First-principles data

formula  space group  functional  electronic part of the relative permittivity at the r²SCAN level
NaScO2  P6_3/mmc, hexagonal  r²SCAN  3.54
ordered Hg0.5Cd0.5O  C2/m, monoclinic  r²SCAN  5.45